DFT results

Task: estimate the r2SCAN result for a Zn atom (bonded to 4 O; 3.11 Å from the defect) at interstitial H (charge -1; as H on metal; nearest metals Zn at 1.6 Å, Zn at 1.6 Å, In at 2.7 Å, Zn at 3.1 Å and Zn at 3.2 Å) in amorphous In-Ga-Zn-O (In:Ga:Zn = 1:3:6) (remark: such values missed their lab check; a learned potential made the glass; usually not the lowest form at this charge; includes a lasting rearrangement of the glass).
Answer: ⁶⁷Zn C_Q 12.1 MHz and electric-field-gradient (EFG) asymmetry η 0.69

Q: What does r2SCAN+rVV10 give for tetragonal (P42/nmc) HfO2 (clamped to the polar phase's (101) plane at -1% biaxial strain, in its own lowest orientation)?
A: The cell volume normalised by the number of cation sites is 32.61 Å³ and the σ∥ (mean in-plane stress, tensile positive) is -4.3 GPa.

Task: estimate the binary-encounter-Bethe (BEB) theory on Hartree-Fock orbitals with an ωB97M-V threshold result for gaseous RuH2(PF3)2 (name: dihydridobis(trifluorophosphine)ruthenium) (remark: not checked against measurements; Hartree-Fock's electronic state may differ from DFT's).
Answer: total electron-impact ionization cross section at the peak 15.9 Å² and electron energy at the peak of the ionisation cross section 101 eV

Q: What does rev-vdW-DF2//r2SCAN+rVV10 give for the reaction HCl(g) → Cl(surface) + 1/2 H2(g) on β-Si3N4(10-10) slab, initially unpassivated, carrying adsorbed chlorine at an areal density of 6.0 atoms/nm² (1.32 nm^2 surface supercell) (remark: not checked against measurements; a rebuilt layer, which a real surface needn't reach)?
A: The average ΔE of reaction over the coverage range from zero to the present coverage is -1.27 eV.

Q: What does optB88-vdW//rev-vdW-DF2 give for the reaction Pt(CH3)2(cod)(g) + SiCl4(g) → PtSi(s) + 2 CH2CHCCH(g) + 2 CH3(g) + 4 HCl(g) (cod: 1,5-cyclooctadiene) (remark: this method missed its lab check, putting depositions too far uphill)?
A: The E_elec(products) − E_elec(reactants) is 10.45 eV, the Gibbs reaction energy at 200 °C, all gases at 1 bar each is 4.73 eV, the Gibbs reaction energy at 300 °C, all gases at 1 bar each is 3.72 eV and the Gibbs reaction energy at 400 °C, all gases at 1 bar each is 2.70 eV.

Q: What does scalar-relativistic CCSD(T) give for an isolated system of one neutral silicon atom and one neutral silver atom (lowest state found, head-on (180° c.m. scattering), c.m. energies) (remark: not checked against measurements)?
A: The minimum internuclear distance at a collision energy of 1 eV is 1.789 Å, the minimum internuclear distance at a collision energy of 3 eV is 1.683 Å, the minimum internuclear distance at a collision energy of 10 eV is 1.487 Å, the minimum internuclear distance at a collision energy of 30 eV is 1.258 Å, the minimum internuclear distance at a collision energy of 100 eV is 1.004 Å and the minimum internuclear distance at a collision energy of 1000 eV is 0.535 Å.

Q: What does PBE0-D3(BJ)/SMD//B3LYP-D4 with 12 explicit outer waters give for the formation of neutral [Fe(C6H4O2)(OH)(H2O)3] and H⁺ from the [Fe(C6H4O2)(H2O)4]⁺ cation in water (ligand, in any protonation state: catecholate) (remark: the same calculation in ωB97M-V/SMD missed its lab check; the method's mean absolute error on like measurements is 2.2 log units; a ligand is largely a radical, so the oxidation state is only formal)?
A: The acid ionization constant (pK_a) at 25 °C is 6.5.

Task: estimate the rev-vdW-DF2 result for SiH3(NMe2) adsorbed on TiN(111), with a full layer of NH in the places of the next N (undissociated, 1.08 molecules/nm²) (remark: not checked against measurements; an idealized termination).
Answer: adsorbate binding energy Eb (more negative = stronger binding) -0.45 eV

Q: What does HSE06 ΔSCF on r2SCAN+rVV10 geometries give for a surface Zn atom (bonded to 3 O, and to C of the adsorbate; 1.6 Å below the adsorbate-free surface's top heavy atom) beside intact adsorbed GaMe3 on clean amorphous InGaZnO4 surface (adsorbed at an areal density of 0.86/nm²) (remark: its lab check passed, but had no case like this; one small patch, and a learned potential made the glass; its calibration, in a metal, may not carry over; at best metastable, as a reacted form is lower)?
A: The BE(Zn 2p3/2) relative to E_vac of the surface prior to adsorption (single-line experimental calibration) is 1027.62 eV.

Task: estimate the PBEsol result for a monolayer of GeSe isostructural with SnS (relaxed from an initially polar configuration at a biaxial strain of -4%) (remark: not checked against measurements).
Answer: σ_2D along the armchair direction (tensile > 0) -3.29 N/m and 2D stress in the zigzag direction (tensile positive) -4.29 N/m

Task: estimate the r2SCAN+rVV10 result for the reaction BuPO3H2 → O2P(OH)Bu* + H* (by O-H scission; BuPO3H2 = butylphosphonic acid) on Cu2O(100) with 5.6 bridging OH per nm² (a model of copper's native oxide) (1.43 nm² cell).
Answer: dTS(H–O) of the bond formed in the reaction 1.29 Å, dTS(O–Cu) of the bond formed in the reaction 2.25 Å, dTS(O–H) of the bond cleaved in the reaction 1.11 Å and lower limit on the imaginary-mode wavenumber at the TS 136 cm^-1

Q: What does rev-vdW-DF2//r2SCAN+rVV10 give for EtOH adsorbed on bare α-Al2O3(0001) (coverage 0.73 per nm², intact)?
A: The adsorbate binding energy Eb (more negative = stronger binding) is -1.59 eV.

Q: What does r2SCAN+rVV10//rev-vdW-DF2 give for the reaction Al(N(CH3)2)Cl2* → Al(N(CH3)2)Cl* + Cl* on Al/Sc-terminated Al3Sc(111) (remark: this method puts whole depositions too far uphill)?
A: The reaction energy at infinite separation of the adsorbed species is -0.03 eV.

Task: estimate the transition-state theory on optB88-vdW//r2SCAN+rVV10 result for the reaction Hf(OtBu)4 → Hf(OtBu)3* + OtBu* (Hf(OtBu)4 = tetrakis(tert-butoxo)hafnium) at a full inhibitor layer of acetic acid (bound by AcOH → C2H3O2* + ½ H2; 7.4 per nm²), less one molecule per cell, on bare W(110) (1.48 nm² cell, gas at 10 Pa) (remark: not checked against measurements; from a constrained structure, not a true saddle; the inhibitors move aside, over an unknown barrier; with estimated vibrations).
Answer: lg(k/s⁻¹) for the reaction starting from the adsorbed state, 250 °C -44.0

Task: estimate the r2SCAN-D4//ωB97X-D3(BJ) result for the gas-phase dissociative ionization e⁻ + Hf(O)H2 → Hf(O)H⁺ (rearranged) + H + 2 e⁻ (remark: not checked against measurements).
Answer: thermodynamic energy threshold E_thr at 0 K 10.31 eV

Task: estimate the PBE0-D3(BJ)//ωB97X-D3(BJ) result for the gas-phase dissociative ionization e⁻ + Pd(allyl)H → PdH + allyl⁺ + 2 e⁻ (remark: not checked against measurements).
Answer: thermodynamic energy threshold E_thr at 0 K 10.23 eV

Task: estimate the scalar-relativistic ωB97M-V result for an isolated system of one neutral chromium atom and one neutral arsenic atom (lowest-energy electronic solution found, vs. two non-interacting atoms) (remark: not checked against measurements).
Answer: interaction energy at a separation of 2 Å -1.035 eV and interaction energy at a separation of 2.2 Å -1.689 eV

Q: What does ωB97X-D3(BJ) give for gaseous MoOS2⁺ (doublet, rearranged, cation of: oxodisulfidomolybdenum)?
A: The harmonic frequency 1 of 6 (lowest to highest) is 136 cm^-1, the harmonic frequency 2 of 6 (lowest to highest) is 185 cm^-1, the harmonic frequency 3 of 6 (lowest to highest) is 311 cm^-1, the harmonic frequency 4 of 6 (lowest to highest) is 391 cm^-1, the harmonic frequency 5 of 6 (lowest to highest) is 632 cm^-1 and the harmonic frequency 6 of 6 (lowest to highest) is 1123 cm^-1.

Task: estimate the r2SCAN result for the Si adatom on Hf/Si-terminated FeB-type HfSi(110) (ideal cut) (remark: not checked against measurements; another, rearranged cut of this plane is lower; this ideal face wouldn't be stable in equilibrium).
Answer: Vineyard frequency prefactor, [001] crossing hop 35 THz and imaginary frequency at the top of the migration barrier across [001], given as a positive number 4.7 THz

Q: What does transition-state theory on rev-vdW-DF2//r2SCAN+rVV10 give for the reaction Hf(OtBu)4 → C16H35HfO4* + H* (by C-H scission; Hf(OtBu)4 = tetrakis(tert-butoxo)hafnium) at a full inhibitor layer of pyridine (bound by pyridine → C5H4N* + ½ H2; 4.7 per nm²), less one molecule per cell, on bare Cu(111) (1.48 nm² cell, gas at 10 Pa) (remark: not checked against measurements; with estimated vibrations)?
A: The Arrhenius activation energy Ea with the adsorbed state as initial state, T = 250 °C is 1.68 eV, the lg(k/s⁻¹) for the reaction starting from the adsorbed state, 250 °C is -4.6, the log10 of the back-reaction rate constant in s⁻¹ at 250 °C is 9.8 and the log10 of the reactive uptake coefficient at 250 °C is -18.9.

Task: estimate the DD-PBE0 result for an O2 molecule at an interstitial site in amorphous InGaZnO with an In:Ga:Zn ratio of 4:2:3 (at a site beside a void where it rests at charge 0 as a triplet O2 molecule, with O bonded to Zn at 2.35 Å, and O bonded to Zn at 2.41 Å, Fermi level at the conduction band minimum, against O2 gas) (remark: a learned potential made the glass; not checked against measurements, and a related check on crystals missed; without dispersion; one site in one model).
Answer: formation energy at charge 0 1.50 eV, formation energy at charge -1 0.66 eV and formation energy at charge -2 0.54 eV

Task: estimate the harmonic transition-state theory on optB88-vdW//rev-vdW-DF2 result for the reaction Ir(CH3C(O)CHC(CH2)O)(acac)* → Ir(acac)* + CH3C(O)CHC(CH2)O* on Al/Ir-terminated IrAl(110) (acac: acetylacetonate) (remark: the same calculation in rev-vdW-DF2 missed its lab check on barriers; the barrier may be far too high, as the path may not begin at the reactant's lowest pose; DFT didn't follow the whole path).
Answer: decadic logarithm of the forward rate coefficient in s⁻¹ at 200 °C -3.4, decadic logarithm of the forward rate coefficient in s⁻¹ at 300 °C -0.6, decadic logarithm of the forward rate coefficient in s⁻¹ at 400 °C 1.5 and log₁₀(k_−1/s⁻¹), reverse step, per site with θ = 1 for each reacting adsorbate, T = 300 °C -1.7

Q: What does optB88-vdW//rev-vdW-DF2 give for the reaction CoO(tmeda)* → Co(tmeda)* + O* on Co(0001) (tmeda: tetramethylethylenediamine) (remark: the same calculation in rev-vdW-DF2 missed its lab check)?
A: The forward barrier Ea,fwd, referenced to the adsorbed reactant is 0.08 eV.

Task: estimate the LAK on r2SCAN geometries result for an O atom (bonded to 1 In and 2 Ga; to 1 In, 1 Ga and 1 Zn without the defect; 3.60 Å from the defect) at an O vacancy (charge +2; the missing O was bonded to 2 Ga and 1 Zn; nearest metals Ga at 1.7 Å, Zn at 1.9 Å, Ga at 1.9 Å, Zn at 3.3 Å and In at 3.3 Å) in amorphous In-Ga-Zn-O (In:Ga:Zn = 1:1:2) (remark: such values missed their lab check; a learned potential made the glass; the structure isn't a minimum in HSE06; includes a lasting rearrangement of the glass).
Answer: ¹⁷O C_Q 3.26 MHz

Q: What does r2SCAN give for a freestanding 0.23 nm thick membrane with (110) surface orientation, made of tetragonal MoSi2 (molybdenum disilicide) (space group I4/mmm) (number of atomic layers N = 1) (remark: this method missed its lab check on elements' work functions; magnetic here, unlike the bulk, perhaps spuriously)?
A: The Φ is 4.69 eV.

Task: estimate the harmonic transition-state theory on r2SCAN+rVV10//rev-vdW-DF2 result for Zn–Br bond scission of ZnBr* to Zn* + Br* over Mo(110) (remark: the same calculation in rev-vdW-DF2 missed its lab check on barriers).
Answer: decadic logarithm of the forward rate coefficient in s⁻¹ at 200 °C 11.5, decadic logarithm of the forward rate coefficient in s⁻¹ at 300 °C 11.7, decadic logarithm of the forward rate coefficient in s⁻¹ at 400 °C 11.8 and log₁₀(k_−1/s⁻¹), reverse step, per site with θ = 1 for each reacting adsorbate, T = 300 °C 6.4

Q: What does ωB97M-V//ωB97X-D3(BJ) give for electron-impact ion-pair formation of Ni⁺ and I⁻ from gas-phase NiI (remark: not checked against measurements)?
A: The thermodynamic energy threshold E_thr at 0 K is 7.53 eV.

Task: estimate the scalar-relativistic LDA result for an isolated pair of neutral Fe and I atoms (lowest electronic state found, spin-unrestricted) (remark: unlike r2SCAN's).
Answer: net unpaired electron count at an internuclear distance of 0.35 Å 3

Task: estimate the HSE06 on r2SCAN+rVV10 geometries result for P21/c monoclinic ZrO2 with 6.25% Y and 3.12% Ti cation-site substitution and 1.56% compensating O-site vacancies (fully relaxed, single Zr29Y2TiO63 SQS) (remark: not checked against measurements).
Answer: energy of the highest filled state with respect to the polar Pca2_1 phase's, with the anions as the alignment reference 0.00 eV and CBM relative to the polar Pca21 phase's CBM, anion-aligned -0.01 eV

Q: What does r2SCAN give for interstitial Co (Co_i) in hawleyite (cadmium sulphide)?
A: The net atomic charge of Co from Bader analysis, defect charge state +2 is 0.92 e and the net atomic charge of Co from Bader analysis, defect charge state +1 is 0.58 e.

Task: estimate the ωB97M-V//ωB97X-D3(BJ) result for the gas-phase abstraction reaction of H atoms with BBr3 to give BBr2 and HBr.
Answer: Eckart transmission coefficient for the highest-energy transition state at 100 °C 1.1, Eckart transmission coefficient for the highest-energy transition state at 200 °C 1, Eckart transmission coefficient for the highest-energy transition state at 300 °C 1 and Eckart transmission coefficient for the highest-energy transition state at 400 °C 1

Task: estimate the r2SCAN on r2SCAN+rVV10 geometries result for Ta_Ga at the 180° (21-30) domain wall in wurtzite GaN (IDB* inversion domain boundary, kinks every 2½ unit cells, wall step by motion of these kinks, defect charge +2, 1 defect per 87 Å² of wall) (remark: not checked against measurements).
Answer: domain-wall propagation barrier in the absence of the defect, at equal wall area 1.135 eV